Calculated properties

crystal & symmetry & system & method & remark & result \\
\hline
InGeS3 & C2/m & -2% biaxial strain in the (001) plane & LDA & - & computed Eg^dir 1.147 eV \\
K2ScInO4 & P2/m & - & SevenNet-0 (machine-learned potential) & - & formation energy -2.2 eV atom⁻¹ \\
TiNbNi & I4mm, #107 & - & r2SCAN & - & V/N 15 Å^3/atom \\
Ti2PdSi2 & Immm, #71 & - & PET-OMat-S (machine-learned potential) & without LO-TO splitting & highest Γ-point phonon frequency 478 cm⁻¹ \\
Sr2MoH2 & Fmmm & - & PBEsol & doubtful: two programs disagree under PBEsol & highest spin moment of any atom 3.403 Bohr magnetons \\
L12 Fe3Pt & Pm-3m & +1.5% biaxial strain in the (111) plane & MEAM (force field) & without LO-TO splitting & highest Γ-point phonon frequency 225 cm⁻¹ \\
CaTe (calcium monotelluride) & F-43m, #216 & at 1.5 gigapascals & QSGW & - & computed Eg^dir 5.266 eV \\
NaAg2BiBr3Cl3 & P1, #1 & - & r2SCAN & - & relative permittivity εr (electronic contribution, averaged over directions) 3.951; polarization-averaged long-wavelength refractive index 1.988 \\
AlScZr2 & P4mm, #99 & - & r2SCAN & - & formation energy -0.2 eV atom⁻¹ \\
CaHfF6 & Fm-3m, #225 & - & PBEsol & - & V/N 19 Å^3/atom \\
TaNbVN3 & P-6 & - & r2SCAN & - & V/N 11 Å^3/atom \\
In2Ga5N7 & R3m, #160 & - & r2SCAN & - & mass per unit volume 6.399 g/cc; ⟨dNN⟩ 1.974 angstrom; unit-cell parameter a 3.275 angstrom; lattice constant c 56.68 angstrom; mean bond length between the N site and its 4 nearest neighbours 2.014 angstrom \\